{"compound": "TiRuO4", "space_group": "P21/c", "method": "GGA-PBEsol", "minimum first-shell distance around Ti [angstrom]": 1.966, "distance from Ti to its farthest first-shell neighbor [angstrom]": 2.042}
{"compound": "Ti3VO8", "space_group": "Cm", "method": "GGA-PBE", "minimum first-shell distance around Ti [angstrom]": 1.857, "distance from Ti to its farthest first-shell neighbor [angstrom]": 2.121}
{"compound": "TiGeSi", "space_group": "C2/c", "method": "GGA-PBE", "minimum first-shell distance around Ti [angstrom]": 2.595, "distance from Ti to its farthest first-shell neighbor [angstrom]": 2.871}
{"compound": "Ti6TaVC4", "space_group": "Cm", "method": "GGA-PBE", "minimum first-shell distance around Ti [angstrom]": 2.086, "distance from Ti to its farthest first-shell neighbor [angstrom]": 2.130}
{"compound": "TiSiN2O", "space_group": "Cc", "method": "r²SCAN", "minimum first-shell distance around Ti [angstrom]": 1.819, "distance from Ti to its farthest first-shell neighbor [angstrom]": 1.932}
{"compound": "TiNbN2", "space_group": "P2/m", "method": "LDA", "minimum first-shell distance around Ti [angstrom]": 2.076, "distance from Ti to its farthest first-shell neighbor [angstrom]": 2.152}
{"compound": "TiVO4", "space_group": "Cm", "method": "GGA-PBE", "minimum first-shell distance around Ti [angstrom]": 1.770, "distance from Ti to its farthest first-shell neighbor [angstrom]": 2.165}
{"compound": "TiTaSi4", "space_group": "P21/m", "method": "r²SCAN", "minimum first-shell distance around Ti [angstrom]": 2.578, "distance from Ti to its farthest first-shell neighbor [angstrom]": 2.851}
{"compound": "ordered Zr0.25Ti0.75Si", "space_group": "Cc", "method": "GGA-PBE", "minimum first-shell distance around Ti [angstrom]": 2.575, "distance from Ti to its farthest first-shell neighbor [angstrom]": 2.869}
{"compound": "TiVWGe6", "space_group": "P2", "method": "GGA-PBE", "minimum first-shell distance around Ti [angstrom]": 2.654, "distance from Ti to its farthest first-shell neighbor [angstrom]": 2.859}
{"compound": "Ti2PtPdSi4", "space_group": "Pm", "method": "GGA-PBE", "minimum first-shell distance around Ti [angstrom]": 2.545, "distance from Ti to its farthest first-shell neighbor [angstrom]": 3.024}
{"compound": "Ti3VSi4", "space_group": "Pm", "method": "GGA-PBEsol", "minimum first-shell distance around Ti [angstrom]": 2.503, "distance from Ti to its farthest first-shell neighbor [angstrom]": 2.733}
{"compound": "Hf2ZrTiO8", "space_group": "P2", "method": "GGA-PBEsol", "minimum first-shell distance around Ti [angstrom]": 1.956, "distance from Ti to its farthest first-shell neighbor [angstrom]": 2.018}
{"compound": "BaCaTi2O6", "space_group": "Pm", "method": "GGA-PBEsol", "minimum first-shell distance around Ti [angstrom]": 1.855, "distance from Ti to its farthest first-shell neighbor [angstrom]": 2.111}
{"compound": "ordered Hf0.75Ti0.25Te2", "space_group": "P2/m", "method": "PBE+D3(BJ)", "minimum first-shell distance around Ti [angstrom]": 2.782, "distance from Ti to its farthest first-shell neighbor [angstrom]": 2.789}
{"compound": "Ti3Se4", "space_group": "C2/m", "method": "r²SCAN", "minimum first-shell distance around Ti [angstrom]": 2.547, "distance from Ti to its farthest first-shell neighbor [angstrom]": 2.733}
{"compound": "WTi3Si4", "space_group": "Pm", "method": "GGA-PBE", "minimum first-shell distance around Ti [angstrom]": 2.536, "distance from Ti to its farthest first-shell neighbor [angstrom]": 2.749}
{"compound": "Ti3Cr2N5", "space_group": "C2/m", "method": "GGA-PBEsol", "minimum first-shell distance around Ti [angstrom]": 2.041, "distance from Ti to its farthest first-shell neighbor [angstrom]": 2.132}
{"compound": "TiPtS4", "space_group": "P2/m", "method": "PBE+D3(BJ)", "minimum first-shell distance around Ti [angstrom]": 2.414, "distance from Ti to its farthest first-shell neighbor [angstrom]": 2.437}
{"compound": "Ti2TaVC4", "space_group": "C2/m", "method": "GGA-PBEsol", "minimum first-shell distance around Ti [angstrom]": 2.120, "distance from Ti to its farthest first-shell neighbor [angstrom]": 2.189}
{"compound": "HfTiN2", "space_group": "C2/m", "method": "GGA-PBEsol", "minimum first-shell distance around Ti [angstrom]": 2.120, "distance from Ti to its farthest first-shell neighbor [angstrom]": 2.249}
{"compound": "HfZrTi2O8", "space_group": "Cm", "method": "r²SCAN", "minimum first-shell distance around Ti [angstrom]": 1.749, "distance from Ti to its farthest first-shell neighbor [angstrom]": 2.031}
{"compound": "Ca2TiPtO6", "space_group": "C2/m", "method": "GGA-PBEsol", "minimum first-shell distance around Ti [angstrom]": 1.925, "distance from Ti to its farthest first-shell neighbor [angstrom]": 2.013}
{"compound": "HfTi2N3", "space_group": "C2/m", "method": "GGA-PBEsol", "minimum first-shell distance around Ti [angstrom]": 2.053, "distance from Ti to its farthest first-shell neighbor [angstrom]": 2.224}
{"compound": "Hf2ZrTiN4", "space_group": "P2/m", "method": "GGA-PBEsol", "minimum first-shell distance around Ti [angstrom]": 2.210, "distance from Ti to its farthest first-shell neighbor [angstrom]": 2.211}
{"compound": "Ti2NbVO8", "space_group": "Cm", "method": "GGA-PBEsol", "minimum first-shell distance around Ti [angstrom]": 1.836, "distance from Ti to its farthest first-shell neighbor [angstrom]": 2.159}
{"compound": "Hf2TiN3", "space_group": "C2/m", "method": "GGA-PBEsol", "minimum first-shell distance around Ti [angstrom]": 2.125, "distance from Ti to its farthest first-shell neighbor [angstrom]": 2.275}
{"compound": "TiOCl", "space_group": "Pmmn", "system": "+3% biaxial strain in the (001) plane, other dimensions held", "method": "r²SCAN+D3(BJ)", "remark": "doubtful", "minimum first-shell distance around Ti [angstrom]": 2.027}
{"compound": "double perovskite MgLa2TiO6", "method": "GGA-PBE", "minimum first-shell distance around Ti [angstrom]": 1.974, "distance from Ti to its farthest first-shell neighbor [angstrom]": 1.990}
{"compound": "BaSrTi2O6", "space_group": "Pm", "method": "GGA-PBEsol", "minimum first-shell distance around Ti [angstrom]": 1.857, "distance from Ti to its farthest first-shell neighbor [angstrom]": 2.131}
{"compound": "Ti2Sn2S5Te3", "space_group": "Pm", "method": "PBE+D3(BJ)", "minimum first-shell distance around Ti [angstrom]": 2.364, "distance from Ti to its farthest first-shell neighbor [angstrom]": 2.477}
{"compound": "ZrTi3Si3Ge", "space_group": "Pm", "method": "r²SCAN", "minimum first-shell distance around Ti [angstrom]": 2.549, "distance from Ti to its farthest first-shell neighbor [angstrom]": 2.900}